First-principles data

Crystal & Case & Method & Remark & ΔΦ (after minus before adsorption) [eV] & Highest harmonic vibrational frequency of the adsorbate [1/cm] \\
\hline
CuCl(ads) on θ-CuAl$_{2}$(001) (Al-term., 8.2 Cl/nm² preadsorbed) & 1.46 nm² cell & rev-vdW-DF2 & the surface itself rearranges; an adsorbed state may be short-lived; it may split as it lands & 0.09 & 384 \\